{"formula": "a-InZnO (In:Zn = 1:2)", "case": "Zn atom (neighbours O at 1.93, 1.94 and 1.95 Å; H at 1.65 Å; nearest metal In at 2.91 Å; 1.65 Å from the defect) at an O vacancy holding two H (charge +2; as one H on metal and a hydroxyl; the missing O was bonded to 2 In and 1 Zn; nearest metals Zn at 1.9 Å, In at 2.0 Å, In at 2.0 Å, In at 3.2 Å and Zn at 3.9 Å)", "xc": "r²SCAN", "remark": "not checked against measurements; a learned potential made the glass; without the cell's charged background, about 0.2 eV higher per unit of positive charge; with the core hole its sign may differ", "ΔEB(Zn 1s, initial state) with respect to the pristine-film Zn average [eV]": 0.70, "initial-state Zn 1s core-level shift (CLS) from the same atom's binding energy in the pristine structure [eV]": 1.14}
{"formula": "a-InZnO (In:Zn = 1:3)", "case": "Zn atom (bonded to 4 O; 2.84 Å from the defect) at interstitial H (charge -1; as a hydroxyl; nearest metals In at 2.5 Å, Zn at 2.5 Å, Zn at 2.6 Å, Zn at 2.6 Å and Zn at 2.7 Å)", "xc": "r²SCAN", "remark": "not checked against measurements; a learned potential made the glass; it may ionize in a larger cell; metals trap two of the electrons, and in HSE06 such forms are almost never as stable as charge +1; includes a lasting rearrangement of the glass; without the cell's charged background, about 0.2 eV higher per unit of positive charge; with the core hole its sign may differ", "ΔEB(Zn 1s, initial state) with respect to the pristine-film Zn average [eV]": -0.32, "initial-state Zn 1s core-level shift (CLS) from the same atom's binding energy in the pristine structure [eV]": 0.00}